DFT results

| formula | space group | case | functional | result |
|---|---|---|---|---|
| Li3PrBi2(01-11) slab | P-3m1 | outermost layer Li, subsurface Li and Bi and, on the other side, outermost layer Li, subsurface Bi | r²SCAN | mean E_surf 0.54 J/m^2; mean direction-averaged surface stress (tensile positive) 0.4 N/m |
| Sr2FeRuO6(20-1) slab | C2/m | outermost layer half a layer of Fe, subsurface SrO2 and, on the other side, outermost layer half a layer of Fe, subsurface O | r2SCAN+U | mean E_surf 1.46 J/m^2; offset of occupied surface levels above the VB edge 0.55 eV; mean direction-averaged surface stress (tensile positive) -1.1 N/m |
| MgHf2Pt2(100) slab | P4/mbm | outermost layer Mg, subsurface Pt and, on the other side, outermost layer Pt, subsurface Hf | r²SCAN | mean E_surf 1.78 J/m^2; mean direction-averaged surface stress (tensile positive) 0.9 N/m |
| KTb2CuS4(001) slab | Cmcm | outermost layer S, subsurface Tb and, on the other side, outermost layer KCuS, subsurface S | r²SCAN | mean E_surf 0.55 J/m^2; offset of occupied surface levels above the VB edge 0.16 eV; mean direction-averaged surface stress (tensile positive) 0.0 N/m |